HISS+SOC run on perovskite strontium hafnium sulfide (100), thickness t = 3.5 Å (remark: doubtful: it includes the strain energy of another functional's geometry) finished: surface energy per unit area = 0.96 J m⁻²
DFT-PBEsol run on CrNiGe [Cmcm], neutral Ge-on-Cr antisite, 24-atom cell finished: D(E) averaged from about 0.4 eV below to about 0.4 eV above EF = 0.637 states/eV per atom, spin polarization near the Fermi level = -5.02 %, total spin magnetic moment of the cell = 1.631 Bohr magnetons, maximum local spin moment = 2.236 Bohr magnetons
TPSSh run on InGa6P7 [No. 146], neutral missing P atom (site 3 of 3), 28-atom simulation cell (remark: doubtful) finished: total spin magnetic moment of the cell = 0.500 Bohr magnetons, maximum local spin moment = 0.050 Bohr magnetons
DFT (LDA) run on SrMgAu (001) [No. 62], thickness t = 17.8 Å (remark: doubtful: it includes the strain energy of another functional's geometry) finished: surface energy per unit area = 1.02 J m⁻²